First-principles data

At the r2SCAN + one-dimensional multiphonon theory with HSE06 coupling level, interstitial W in 4H-SiC (P63mc) (net spin 0 μB at charge +2 and 1 μB at charge +1) (remark: depends on where the coupling is taken; such values missed their lab check badly, and real capture can be far faster) shows a hole-capture cross section of the +1 charge state at 300 K, direct multiphonon process of 4.6e-19 cm².